Calculated properties

1. vacuum-separated ZrO₂ (101) slab containing 12 cation planes and constructed from the non-centrosymmetric orthorhombic structure (space group Pca2_1), bulk P ∥ c, clean slab, +/− faces set by P as cut: r2SCAN on r2SCAN+rVV10 geometries (remark: not checked against measurements; the film left that phase as it relaxed, and what it became depends on the search) surface excess energy per unit area relative to the parent crystal, averaged over both sides 1.846 J m⁻², energy measured from that of the bulk P21/c monoclinic structure 406.1 meV per cation, ΔE_vac (P+ surface minus P− surface) 0.01 eV
2. vacuum-separated HfO₂ (111) slab containing 3 cation planes and constructed from the non-centrosymmetric orthorhombic structure (space group Pca2_1), bulk P along [001], H₂O surface density of 4 per 45 Å² on each of the two faces: HSE06 on r2SCAN+rVV10 geometries (remark: not checked against measurements; includes the effect of the field from its faces' net charge) surface excess energy per unit area relative to the parent crystal and gaseous H₂O at 0 K, averaged over both sides -0.155 J m⁻², formation energy relative to monoclinic P21/c bulk and gas-phase H₂O at 0 K 0.2 meV per cation